rev-vdW-DF2 run on Magnéli phase V4O7 (remark: not checked against measurements; open d shells are described poorly without a U) finished: Gibbs free energy of formation at 200 °C from solid V and O2 gas at 1 bar (harmonic approximation) = -2.201 eV/atom, Gibbs free energy of formation at 300 °C from solid V and O2 gas at 1 bar (harmonic approximation) = -2.141 eV/atom, Gibbs free energy of formation at 400 °C from solid V and O2 gas at 1 bar (harmonic approximation) = -2.081 eV/atom
r2SCAN+rVV10//rev-vdW-DF2 run on epsilon-TiO (remark: not checked against measurements) finished: Gibbs free energy of formation at 200 °C from solid Ti and O2 gas at 1 bar (harmonic approximation) = -2.617 eV/atom, Gibbs free energy of formation at 300 °C from solid Ti and O2 gas at 1 bar (harmonic approximation) = -2.564 eV/atom, Gibbs free energy of formation at 400 °C from solid Ti and O2 gas at 1 bar (harmonic approximation) = -2.512 eV/atom
r2SCAN+rVV10//rev-vdW-DF2 run on B2 RuAl (remark: not checked against measurements) finished: Gf at 200 °C (harmonic phonon calculation) = -0.686 eV/atom, Gf at 300 °C (harmonic phonon calculation) = -0.683 eV/atom, Gf at 400 °C (harmonic phonon calculation) = -0.680 eV/atom
r2SCAN+rVV10//rev-vdW-DF2 run on MgZn2-type HfAl2 (remark: not checked against measurements) finished: Gf at 200 °C (harmonic phonon calculation) = -0.487 eV/atom, Gf at 300 °C (harmonic phonon calculation) = -0.481 eV/atom, Gf at 400 °C (harmonic phonon calculation) = -0.475 eV/atom
optB88-vdW//rev-vdW-DF2 run on 3C-SiC (F-43m) (remark: not checked against measurements) finished: Gf at 200 °C (harmonic phonon calculation) = -0.241 eV/atom, Gf at 300 °C (harmonic phonon calculation) = -0.237 eV/atom, Gf at 400 °C (harmonic phonon calculation) = -0.233 eV/atom
rev-vdW-DF2 run on Fe2P-type Pd2Si (remark: not checked against measurements; counts from a falsely ferromagnetic state of an element) finished: Gf at 200 °C (harmonic phonon calculation) = -0.686 eV/atom, Gf at 300 °C (harmonic phonon calculation) = -0.690 eV/atom, Gf at 400 °C (harmonic phonon calculation) = -0.693 eV/atom
RPBE//rev-vdW-DF2 run on TaI5 (Pnma, #62) (remark: not checked against measurements) finished: Gibbs free energy of formation at 200 °C from solid Ta and I2 gas at 1 bar (harmonic approximation) = -0.120 eV/atom, Gibbs free energy of formation at 300 °C from solid Ta and I2 gas at 1 bar (harmonic approximation) = -0.057 eV/atom, Gibbs free energy of formation at 400 °C from solid Ta and I2 gas at 1 bar (harmonic approximation) = 0.005 eV/atom
r2SCAN+rVV10//rev-vdW-DF2 run on Mo5Al22 (Fdd2, #43) (remark: not checked against measurements) finished: Gf at 200 °C (harmonic phonon calculation) = -0.252 eV/atom, Gf at 300 °C (harmonic phonon calculation) = -0.247 eV/atom, Gf at 400 °C (harmonic phonon calculation) = -0.242 eV/atom
RPBE//rev-vdW-DF2 run on beta-ZrI2 (remark: not checked against measurements) finished: Gibbs free energy of formation at 200 °C from solid Zr and I2 gas at 1 bar (harmonic approximation) = -0.552 eV/atom, Gibbs free energy of formation at 300 °C from solid Zr and I2 gas at 1 bar (harmonic approximation) = -0.494 eV/atom, Gibbs free energy of formation at 400 °C from solid Zr and I2 gas at 1 bar (harmonic approximation) = -0.436 eV/atom
RPBE//rev-vdW-DF2 run on WCl4 (C2/m, #12) (remark: not checked against measurements; has imaginary modes) finished: Gibbs free energy of formation at 200 °C from solid W and Cl2 gas at 1 bar (harmonic approximation) = -0.411 eV/atom, Gibbs free energy of formation at 300 °C from solid W and Cl2 gas at 1 bar (harmonic approximation) = -0.347 eV/atom, Gibbs free energy of formation at 400 °C from solid W and Cl2 gas at 1 bar (harmonic approximation) = -0.283 eV/atom
optB88-vdW//rev-vdW-DF2 run on HfI3 (P63/mcm) (remark: not checked against measurements; has imaginary modes) finished: Gibbs free energy of formation at 200 °C from solid Hf and I2 gas at 1 bar (harmonic approximation) = -0.934 eV/atom, Gibbs free energy of formation at 300 °C from solid Hf and I2 gas at 1 bar (harmonic approximation) = -0.876 eV/atom, Gibbs free energy of formation at 400 °C from solid Hf and I2 gas at 1 bar (harmonic approximation) = -0.819 eV/atom
r2SCAN+rVV10//rev-vdW-DF2 run on D023 HfAl3 (remark: not checked against measurements) finished: Gf at 200 °C (harmonic phonon calculation) = -0.414 eV/atom, Gf at 300 °C (harmonic phonon calculation) = -0.408 eV/atom, Gf at 400 °C (harmonic phonon calculation) = -0.403 eV/atom
optB88-vdW//rev-vdW-DF2 run on TiB (Pnma) (remark: not checked against measurements) finished: Gf at 200 °C (harmonic phonon calculation) = -0.817 eV/atom, Gf at 300 °C (harmonic phonon calculation) = -0.813 eV/atom, Gf at 400 °C (harmonic phonon calculation) = -0.810 eV/atom
RPBE//rev-vdW-DF2 run on V4Al23 (P63/mmc, #194) (remark: not checked against measurements) finished: Gf at 200 °C (harmonic phonon calculation) = -0.146 eV/atom, Gf at 300 °C (harmonic phonon calculation) = -0.142 eV/atom, Gf at 400 °C (harmonic phonon calculation) = -0.138 eV/atom
optB88-vdW//rev-vdW-DF2 run on NiB (Cmcm) (remark: not checked against measurements) finished: Gf at 200 °C (harmonic phonon calculation) = -0.211 eV/atom, Gf at 300 °C (harmonic phonon calculation) = -0.213 eV/atom, Gf at 400 °C (harmonic phonon calculation) = -0.215 eV/atom
r2SCAN+rVV10//rev-vdW-DF2 run on Sc2C (P-3m1, #164) (remark: not checked against measurements; counts from a magnetic state of an element, which rev-vdW-DF2 finds nonmagnetic) finished: Gf at 200 °C (harmonic phonon calculation) = -0.570 eV/atom, Gf at 300 °C (harmonic phonon calculation) = -0.568 eV/atom, Gf at 400 °C (harmonic phonon calculation) = -0.567 eV/atom
rev-vdW-DF2 run on Ti4O7 (P-1) (remark: not checked against measurements; open d shells are described poorly without a U) finished: Gibbs free energy of formation at 200 °C from solid Ti and O2 gas at 1 bar (harmonic approximation) = -2.866 eV/atom, Gibbs free energy of formation at 300 °C from solid Ti and O2 gas at 1 bar (harmonic approximation) = -2.807 eV/atom, Gibbs free energy of formation at 400 °C from solid Ti and O2 gas at 1 bar (harmonic approximation) = -2.749 eV/atom
RPBE//rev-vdW-DF2 run on NbCl4 (C2/m, #12) (remark: not checked against measurements) finished: Gibbs free energy of formation at 200 °C from solid Nb and Cl2 gas at 1 bar (harmonic approximation) = -0.883 eV/atom, Gibbs free energy of formation at 300 °C from solid Nb and Cl2 gas at 1 bar (harmonic approximation) = -0.819 eV/atom, Gibbs free energy of formation at 400 °C from solid Nb and Cl2 gas at 1 bar (harmonic approximation) = -0.756 eV/atom
rev-vdW-DF2 run on A15 V3Si (remark: not checked against measurements) finished: Gf at 200 °C (harmonic phonon calculation) = -0.439 eV/atom, Gf at 300 °C (harmonic phonon calculation) = -0.437 eV/atom, Gf at 400 °C (harmonic phonon calculation) = -0.435 eV/atom
RPBE//rev-vdW-DF2 run on Mo8O23 (P2/c, #13) (remark: not checked against measurements; its phonons are doubtful) finished: Gibbs free energy of formation at 200 °C from solid Mo and O2 gas at 1 bar (harmonic approximation) = -1.496 eV/atom, Gibbs free energy of formation at 300 °C from solid Mo and O2 gas at 1 bar (harmonic approximation) = -1.430 eV/atom, Gibbs free energy of formation at 400 °C from solid Mo and O2 gas at 1 bar (harmonic approximation) = -1.366 eV/atom
RPBE//rev-vdW-DF2 run on rhombohedral Ni3C (remark: not checked against measurements) finished: Gf at 200 °C (harmonic phonon calculation) = 0.041 eV/atom, Gf at 300 °C (harmonic phonon calculation) = 0.038 eV/atom, Gf at 400 °C (harmonic phonon calculation) = 0.035 eV/atom
optB88-vdW//rev-vdW-DF2 run on V5Si3 (I4/mcm) (remark: not checked against measurements) finished: Gf at 200 °C (harmonic phonon calculation) = -0.467 eV/atom, Gf at 300 °C (harmonic phonon calculation) = -0.461 eV/atom, Gf at 400 °C (harmonic phonon calculation) = -0.455 eV/atom
RPBE//rev-vdW-DF2 run on VCl4 (P21/c, #14) (remark: not checked against measurements; open d shells are described poorly without a U) finished: Gibbs free energy of formation at 200 °C from solid V and Cl2 gas at 1 bar (harmonic approximation) = -0.862 eV/atom, Gibbs free energy of formation at 300 °C from solid V and Cl2 gas at 1 bar (harmonic approximation) = -0.808 eV/atom, Gibbs free energy of formation at 400 °C from solid V and Cl2 gas at 1 bar (harmonic approximation) = -0.755 eV/atom
RPBE//rev-vdW-DF2 run on Cu3Au-type TiZn3 (remark: not checked against measurements) finished: Gf at 200 °C (harmonic phonon calculation) = -0.153 eV/atom, Gf at 300 °C (harmonic phonon calculation) = -0.147 eV/atom, Gf at 400 °C (harmonic phonon calculation) = -0.141 eV/atom
RPBE//rev-vdW-DF2 run on FeB-type HfSi (Pnma) (remark: not checked against measurements) finished: Gf at 200 °C (harmonic phonon calculation) = -0.762 eV/atom, Gf at 300 °C (harmonic phonon calculation) = -0.757 eV/atom, Gf at 400 °C (harmonic phonon calculation) = -0.753 eV/atom
optB88-vdW//rev-vdW-DF2 run on Hf3Al2 (P42/mnm, #136) (remark: not checked against measurements) finished: Gf at 200 °C (harmonic phonon calculation) = -0.311 eV/atom, Gf at 300 °C (harmonic phonon calculation) = -0.309 eV/atom, Gf at 400 °C (harmonic phonon calculation) = -0.307 eV/atom
r2SCAN+rVV10//rev-vdW-DF2 run on NaCl-type RhH (remark: not checked against measurements) finished: Gibbs free energy of formation at 200 °C from solid Rh and H2 gas at 1 bar (harmonic approximation) = 0.112 eV/atom, Gibbs free energy of formation at 300 °C from solid Rh and H2 gas at 1 bar (harmonic approximation) = 0.135 eV/atom, Gibbs free energy of formation at 400 °C from solid Rh and H2 gas at 1 bar (harmonic approximation) = 0.157 eV/atom
r2SCAN+rVV10//rev-vdW-DF2 run on WCl3 (R-3) (remark: not checked against measurements; has imaginary modes; open d shells are described poorly without a U) finished: Gibbs free energy of formation at 200 °C from solid W and Cl2 gas at 1 bar (harmonic approximation) = -0.744 eV/atom, Gibbs free energy of formation at 300 °C from solid W and Cl2 gas at 1 bar (harmonic approximation) = -0.686 eV/atom, Gibbs free energy of formation at 400 °C from solid W and Cl2 gas at 1 bar (harmonic approximation) = -0.629 eV/atom
optB88-vdW//rev-vdW-DF2 run on MoOBr3 (P21/c, #14) (remark: not checked against measurements; open d shells are described poorly without a U) finished: harmonic free energy of formation at 200 °C from solid Mo and O2 gas at 1 bar and Br2 gas at 1 bar = -0.920 eV/atom, harmonic free energy of formation at 300 °C from solid Mo and O2 gas at 1 bar and Br2 gas at 1 bar = -0.857 eV/atom, harmonic free energy of formation at 400 °C from solid Mo and O2 gas at 1 bar and Br2 gas at 1 bar = -0.795 eV/atom
r2SCAN+rVV10//rev-vdW-DF2 run on alpha-MoSi2 (remark: not checked against measurements) finished: Gf at 200 °C (harmonic phonon calculation) = -0.485 eV/atom, Gf at 300 °C (harmonic phonon calculation) = -0.482 eV/atom, Gf at 400 °C (harmonic phonon calculation) = -0.480 eV/atom
RPBE//rev-vdW-DF2 run on Ta3B4 (Immm, #71) (remark: not checked against measurements) finished: Gf at 200 °C (harmonic phonon calculation) = -0.756 eV/atom, Gf at 300 °C (harmonic phonon calculation) = -0.753 eV/atom, Gf at 400 °C (harmonic phonon calculation) = -0.750 eV/atom
RPBE//rev-vdW-DF2 run on α-MoB (remark: not checked against measurements) finished: Gf at 200 °C (harmonic phonon calculation) = -0.519 eV/atom, Gf at 300 °C (harmonic phonon calculation) = -0.520 eV/atom, Gf at 400 °C (harmonic phonon calculation) = -0.520 eV/atom